Computed values

When B2GaLuO6 in R-3 is calculated with HSE06, on the structure from r2SCANh, the high-frequency dielectric constant (HSE06) is 3.24.
We ran HSE06, on the structure from r2SCAN+rVV10 on N6NaRb in Pnma and found that its high-frequency dielectric constant (HSE06) is 2.18.
We ran HSE06, on the structure from r2SCAN on Ba3MgGeN4 in Pnna and found that its high-frequency dielectric constant (HSE06) is 5.65.
We ran HSE06, on the structure from r2SCAN on CuNbN2 in R-3m and found that its high-frequency dielectric constant (HSE06) is 11.92.
When AlF5Sn in P2_1/c is calculated with HSE06, on the structure from r2SCAN, the high-frequency dielectric constant (HSE06) is 2.50.
We ran HSE06, on the structure from r2SCAN on GdAu3O6 in P63/mmc and found that its high-frequency dielectric constant (HSE06) is 4.83.
We ran HSE06, on the structure from r2SCAN on potassium pentavanadate in P31m and found that its high-frequency dielectric constant (HSE06) is 3.73.
We ran HSE06, on the structure from r2SCAN+rVV10 on carbon diselenide in I-42d and found that its high-frequency dielectric constant (HSE06) is 7.49.
When KAsP2O7 in P-1 is calculated with HSE06, on the structure from r2SCAN, the high-frequency dielectric constant (HSE06) is 2.78.
We ran HSE06, on the structure from rev-vdW-DF2 on gallium monoiodide in Cmcm and found that its high-frequency dielectric constant (HSE06) is 8.47.
We ran HSE06, on the structure from r2SCAN+rVV10 on NaSbTe2 in Fd-3m and found that its high-frequency dielectric constant (HSE06) is 13.86.
We ran HSE06, on the structure from r2SCAN on GdNb3O6 in P6_322 and found that its high-frequency dielectric constant (HSE06) is 8.10.
When BeLa3S7Ti in P6_3 is calculated with HSE06, on the structure from r2SCAN, the high-frequency dielectric constant (HSE06) is 6.49.
When CaGe5P6Se18 in P1 is calculated with HSE06, on the structure from r2SCAN+rVV10, the high-frequency dielectric constant (HSE06) is 7.79.
We ran HSE06, on the structure from r2SCAN+U on chromium niobate in P-42_1m and found that its high-frequency dielectric constant (HSE06) is 5.37.
We ran HSE06, on the structure from r2SCAN+rVV10 on HfPtS4 in P2/m and found that its high-frequency dielectric constant (HSE06) is 8.84.
When cadmium titanate in R3c is calculated with HSE06, on the structure from r2SCAN, the high-frequency dielectric constant (HSE06) is 5.14.
We ran HSE06, on the structure from r2SCAN+rVV10 on germanium disulfide in P4_2/nmc and found that its high-frequency dielectric constant (HSE06) is 5.40.
We ran HSE06, on the structure from r2SCAN on GdO3Ta in Amm2 and found that its high-frequency dielectric constant (HSE06) is 6.32.
We ran HSE06, on the structure from r2SCAN+rVV10 on O8Se2TeTi in C2/c and found that its high-frequency dielectric constant (HSE06) is 4.18.
When GdO6Ti2Tl in Pmn2_1 is calculated with HSE06, on the structure from r2SCAN, the high-frequency dielectric constant (HSE06) is 6.07.